| Crystal | Space group | Case | Functional | Remark | Result |
|---|---|---|---|---|---|
| CaAu2Si2 | - | (100) thin film, slab thickness of about 11 Å | LDA | - | computed band gap Eg 0.00 eV |
| perovskite YTiO3 | - | sulfur replacing oxygen (SO) (4-fold site), on 1 of 24 sublattice sites | r2SCAN | - | lattice parameter a 5.655 Å; unit-cell edge length b 7.825 Å; unit-cell edge length c 5.372 Å; average nearest-neighbor distance at the 4-coordinate dopant site 2.444 Å; lattice volume change on a per-atom basis 3.338 % |
| MgMoF6 | C2/m | - | HSE06+D3 | - | lattice parameter a 5.018 Å; unit-cell edge length c 5.012 Å; density 3.761 g/cc; mean nearest-neighbor separation 1.957 Å; interaxial angle β in the conventional cell 102.3 °; mean layer spacing 4.208 Å |
| Pt4GaSn | P4/mmm | - | PBEsol | without LO-TO splitting | maximum zone-center phonon frequency (no LO-TO splitting) 247 cm^-1 |